{"formula": "Hf3S2Se2Te2", "sg": "C2, no. 5", "xc": "mBEEF", "directional harmonic mean hole mass ⟨1/mh*⟩⁻¹ [m_0]": 0.288}
{"formula": "CaCsSbBr6", "sg": "P312, no. 149", "xc": "r2SCAN+SOC", "remark": "doubtful: it includes the strain energy of another functional's geometry", "formation energy [eV/atom]": -1.7}